DFT results

Compound & Symmetry & Method & Average interband contribution to Im(ε) in the 800–2500 nm range \\
\hline
Sc3AgGa2 & P-3m1 & DFT (r2SCAN) & 23 \\
Ge3Hf3Zr2 & P63/mcm, No. 193 & DFT (r2SCAN) & 27 \\
Ga6LaMg2 & P6/mmm, No. 191 & DFT (r2SCAN) & 28 \\
MoPZr & Pnma, No. 62 & DFT (r2SCAN) & 42 \\
Hf5Ru4Au & P4/mmm & DFT (r2SCAN) & 33 \\
Rh2TaTe6 & C2/m, No. 12 & r2SCAN+rVV10 & 30 \\
La8GeBi3Te4 & R-3m & r2SCAN+rVV10 & 1.8 \\
AgSi3Y2 & Imm2, No. 44 & DFT (r2SCAN) & 24 \\
Ge3Pt2RuSc3 & Amm2, No. 38 & DFT (r2SCAN) & 22 \\
Mo6NbW & P4/mmm, No. 123 & DFT (r2SCAN) & 32 \\
C11b HfPd2 & - & DFT (r2SCAN) & 21 \\
PtRu2Ta & P4/mmm, No. 123 & DFT (r2SCAN) & 34 \\